DFT results

Calculations on Zn5Se2S2Te (Imm2) with DFT (r2SCAN) yield a longitudinal sound speed in the polycrystalline material of 4.630 km s⁻¹, a v_t (polycrystal) of 2.489 km s⁻¹ and a Θ_D (elastic) of 293.3 K.